First-principles data

a mean-field microkinetic model on rev-vdW-DF2 (worse than guessing on published processes) run on Rh-on-Rh(111) thermal ALD (precursor: Rh(EtCp)(1,3-CHD), reactant: H₂O), doses: 10 Pa for 2 s then 100 Pa for 10 s, with 5 s purges, chd: 1,3-cyclohexadiene (remark: this model missed its lab check; the model has no sink for the precursor's carbon, so any that stays limits growth; no growth of Rh, with solid C favoured; that may be false, as this functional puts deposition too far uphill; not yet steady) finished: net growth per cycle (GPC) of Rh at 300 °C = 0.0067 atoms/nm²